| crystal | case | method | remark | result |
|---|---|---|---|---|
| Si(100)-(2×1), with one NH2 and one H on each dimer, and every NH2 on the same side of the row | C atom (in C5H2F6O2; bonded to 2 C and O) of reacted hexafluoroacetylacetone (enol) (inserted into a surface Si-Si bond), coverage 0.85 per nm² | r2SCAN ΔSCF on r2SCAN+rVV10 geometries | not checked against measurements; other products may be lower | initial-state part of the C 1s shift (relative to C bonded to O and 2 C in gaseous Hhfac, 1.31, 1.36 and 1.52 Å from its heavy neighbours) -1.58 eV |
| exchange reaction RhF6(g) + SiH2I2(g) → RhF5I(g) + SiH2FI(g) | - | ωB97M-V//ωB97X-D3(BJ) | not checked against measurements; spin-contaminated; a ground state's spin is unsure | enthalpy change from reactants to products at 298 K -250.2 kJ mol⁻¹; reaction free energy ΔG at 100 °C and 1 bar -259.4 kJ mol⁻¹; reaction free energy ΔG at 200 °C and 1 bar -261.5 kJ mol⁻¹; reaction free energy ΔG at 300 °C and 1 bar -263.6 kJ mol⁻¹; reaction free energy ΔG at 400 °C and 1 bar -265.7 kJ mol⁻¹ |